r²SCAN+rVV10 run on hydroxylated m-HfO₂(1̄11) with terminal and bridging OH coverages of 2.3 and 2.3 nm⁻², Zr atom (in Cl3Zr; bonded to 3 Cl, and to 3 O of the surface) of the adsorbed product of the step O-H* + ZrCl4 → O-ZrCl3* + HCl, at a coverage of 0.76/nm² (remark: the product may have lower forms) finished: d_min(Zr–Cl) = 2.37 angstrom, distance from Zr to its farthest bonded Cl neighbor = 2.61 angstrom, shortest adsorbate–surface Zr–O distance = 2.00 angstrom, longest Zr–O(surf) bond length = 2.25 angstrom, vertical position with respect to the top non-H surface atom prior to adsorption = 0.6 angstrom
r²SCAN+rVV10 run on a-SiO₂ (4.1 Si-CH₃/nm²), Zr atom (in Cl3Zr; bonded to 3 Cl, and to O of the surface) of reacted ZrCl4 (split into Cl3Zr (on O) and Cl (on Si)), at a coverage of 0.69/nm² (remark: one small patch, and a learned potential made the glass; other products may be lower) finished: d_min(Zr–Cl) = 2.34 angstrom, distance from Zr to its farthest bonded Cl neighbor = 2.35 angstrom, Zr–O bond length to the surface = 1.91 angstrom, vertical position with respect to the top non-H surface atom prior to adsorption = 1.4 angstrom